How well do first-principles methods describe Zr3Si (P42/n)?

Band gap. In the lab it is 0 eV (Ti3P type, a metal, no gap). Calculations give 0.00 eV with r²SCAN, 0.00 eV with rev-vdW-DF2, 0.00 eV with r2SCAN+D3(BJ), 0.00 eV with r2SCAN+rVV10, 0.00 eV with GGA-PBEsol, 0.00 eV with BLYP, 0.00 eV with LDA and 0.00 eV with r2SCAN+SOC.